First-principles data

- wurtzite AlN (space group P63mc), Ge on Al's site next to Mg on Al's site, charge +1, spin 1/2, about Cs symmetry, nucleus: N with 4 Al at 1.88 to 1.90 Å, 2.9 Å from the atom with the most spin: PBEsol on HSE06 geometries a<sub>iso</sub>(¹⁴N) 1.38 MHz, ¹⁴N anisotropic hyperfine constant b (A∥ = a + 2b) 3.11 MHz, ¹⁴N NQCC 0.35 MHz, spin-up minus spin-down electron count in the atom's Voronoi cell 0.059 electrons
- amorphous In-Ga-Zn oxide (In:Ga:Zn = 3:2:1), H atom (neighbours In at 1.76 Å (which has 4 O), In at 2.23 Å (5 O); nearest O at 2.57 and 2.59 Å) at interstitial H (charge -1; as H on metal; nearest metals In at 1.8 Å, In at 2.2 Å, Ga at 3.0 Å, Zn at 3.6 Å and In at 3.7 Å): r²SCAN (remark: such values missed their lab check, which had only other elements; a learned potential made the glass; usually not the lowest form at this charge; includes a lasting rearrangement of the glass) C_Q (e²qQ/h) of ²H 0.068 MHz, quadrupole asymmetry parameter η 0.09
- H<sub>2</sub> (one molecule) on free-standing 1H-MoS<sub>2</sub> monolayer with a ring pore of three Mo and three S columns, in its physisorption well: r2SCAN+rVV10 (remark: the molecule can also react with the sheet) maximum displacement d<sub>max</sub> of any atom in the sheet 0.01 Å, total magnetic moment 0.00 μ_B, largest opposing on-site moment, absolute value inside the PAW augmentation sphere 0.32 μ_B, max. local moment magnitude (PAW sphere) 0.39 μ_B
- B<sub>2</sub>Ti (space group P6/mmm), C interstitial (C<sub>i</sub>), another low site, C next to 4 B and 2 Ti, 1.54 Å from the nearest ideal Ti site: r²SCAN shortest C-B interatomic distance 1.66 Å, shortest C-Ti interatomic distance 1.86 Å
- 4H-CSi (space group P6<sub>3</sub>mc), defect pair of Sc substituting for Si and a C self-interstitial (Sc<sub>Si</sub>–C<sub>i</sub>), 4H polytype, charge -2, spin 1/2, on the quasi-cubic site of Si, about Cs symmetry, nucleus: Si with 4 C at 1.73 to 1.88 Å, 1.73 Å from the atom with the most spin, mean of 2 alike: DD-PBE0 on HSE06 geometries (remark: the isotropic part lacks core polarization) isotropic HFCC of ²⁹Si 12.5 MHz, anisotropic part b of the silicon-29 hyperfine interaction (where A∥ = a + 2b) -1.10 MHz
- fluorinated bixbyite Y<sub>2</sub>O<sub>3</sub>(111) surface (3.1 bridging F/nm²), surface Y atom (bonded to 5 O, and to O of the adsorbate; 1.4 Å below the adsorbate-free surface's top heavy atom) beside reacted acetylacetone (enol) (split into C5H7O2 (on Y) and H (on O)), coverage 0.52 per nm²: r2SCAN+rVV10 (remark: other products may be lower) min. Y-O bond distance 2.24 Å, distance from Y to its farthest bonded O neighbor 2.35 Å, d(Y–O_ads) 2.55 Å
- Si<sub>2</sub>H<sub>6</sub>* + Cl* → SiH<sub>3</sub>SiH<sub>2</sub>* + HCl* on Si-terminated NiSi<sub>2</sub>(111) with a Cl precoverage of 8.7 per nm², 1.15 nm² cell: harmonic transition-state theory on r2SCAN+rVV10//rev-vdW-DF2 (remark: the same calculation in rev-vdW-DF2 missed its lab check on clean surfaces' barriers; the surface itself rearranges; the layer rearranges into a higher form than its reference, and a lower one may exist; the barrier may be too high, as the path starts above the reactants' lowest state; a lower path, on which other bonds change too, may exist) lg(k<sub>f</sub>/s⁻¹) at 200 °C, site-normalised, unit coverages -19.6, lg(k<sub>f</sub>/s⁻¹) at 300 °C, site-normalised, unit coverages -14.3, lg(k<sub>f</sub>/s⁻¹) at 400 °C, site-normalised, unit coverages -10.5, base-10 logarithm of the per-site reverse rate constant in s⁻¹ at 300 °C and unit coverages -9.2
- the first transition state in the aqueous cleavage of the Al-O bond of AlCl2(H2O)-OAl(OH)2(H2O) (a cluster model of Al2O3) by HF with H3O⁺, 3 further explicit waters, etchant at 1 mol/L, its parts already together, a path on which the metal first binds the new group; at this point: Al-F forms and H transfer: ωB97M-V/SMD//B3LYP-D4 Al–O(leaving group) Wiberg bond index 0.46, central Al atomic charge (IAO) 1.24 e, q<sub>IAO</sub>(leaving O) -0.90 e, Al-F WBO (bond being formed) 0.14
- gas-phase protolysis Rh(C2H4)2(acac) + HBr → Rh(C2H4)2Br + Hacac, Hacac: acetylacetone (enol), acac: acetylacetonate: transition-state theory with Eckart tunneling on ωB97M-V//ωB97X-D3(BJ) (remark: this method missed its lab check on rates) common logarithm of the high-pressure limiting rate coefficient in cm³ molecule⁻¹ s⁻¹ at 100 °C -15.5, common logarithm of the high-pressure limiting rate coefficient in cm³ molecule⁻¹ s⁻¹ at 200 °C -15.0, common logarithm of the high-pressure limiting rate coefficient in cm³ molecule⁻¹ s⁻¹ at 300 °C -14.7, common logarithm of the high-pressure limiting rate coefficient in cm³ molecule⁻¹ s⁻¹ at 400 °C -14.4
- vacant O site near the boundary between non-crystalline La<sub>2</sub>O<sub>3</sub> and non-crystalline HfO<sub>2</sub>, 5.4 Å into the amorphous HfO2 from interface 1, at a site bonded to 3 Hf: r²SCAN (remark: one site in one model; a metastable level in HSE06; the glass itself may hold the carrier; not converged with the cell's size; the same calculation in HSE06 missed its lab check) E<sub>t</sub> − E<sub>v</sub> (+1/0), a-La<sub>2</sub>O<sub>3</sub> 2.93 eV
- Al<sub>3</sub>Cu<sub>2</sub> (space group P-3m1), free-standing 2.91 nm thick (10-10) film, 25 atomic layers, both faces Al-terminated, 300 K, current along [1-210]: RPBE on rescaled r2SCAN geometries (remark: not checked against measurements) width-normalized ballistic conductance 21.4 G₀/nm, ballistic conductance normalised to cross-sectional area 0.560 ×10¹⁵ S/m², ballistic conductance per area normalized to the bulk value 0.921, bulk-normalized conductivity (CRTA, same τ as bulk) 0.728
- β-N<sub>4</sub>Si<sub>3</sub>, defect pair of Al substituting for Si and a N vacancy defect (AlSi–VN), on the N site with 3 Si neighbours at a mean 1.73 Å, net spin 0 μB at charge 0 and 1 μB at charge -1: HISS (remark: this method missed its lab check) (-1/0) defect level above the top of the valence band 4.13 eV, (-1/0) defect level below the bottom of the conduction band 2.50 eV